formula & case & method & remark & energy relative to the polar o-phase (Pca2_1) [meV per formula unit] \\
\hline
HfO2 (monoclinic, P21/c) with an Se anion-site fraction of 3.12% & Hf32O62Se2 supercell, zero stress & HSE06 on r²SCAN+rVV10 geometries & not checked against measurements & -76.7 \\
antipolar orthorhombic (Pbca) ZrO2 with N on 3.12% of the anion sites and Cl on 3.12% of the anion sites & Zr32O60N2Cl2 supercell, zero stress & HSE06 on r²SCAN+rVV10 geometries & not checked against measurements & -8.4 \\
Ho-doped antipolar orthorhombic Pbca ZrO2 with 18.8% Ho on the cation sites and 4.69% charge-compensating O vacancies on the O sites & fully relaxed, single Zr26Ho6O61 SQS & PBEsol & not checked against measurements; the polar phase is strongly distorted; a more distorted form of the stress-free polar phase is lower; the antipolar phase is strongly distorted; a more distorted form of the stress-free antipolar phase is lower & -8.0 \\
tetragonal polymorph of ZrO2 (P42/nmc) with 6.25% of its cation sites taken by Ba and 6.25% by W & fully relaxed, single Zr28Ba2W2O64 SQS & r²SCAN+rVV10 & this method missed its lab check; the tetragonal cell is distorted, and is tetragonal only on average & -26.9 \\
Mg-Nb co-doped m-Hf0.5Zr0.5O2 (P21/c), 6.25 cat% Mg and 12.5 cat% Nb & fully relaxed, single Hf13Zr13Nb4Mg2O64 SQS & HSE06 on r²SCAN+rVV10 geometries & not checked against measurements & -77.9 \\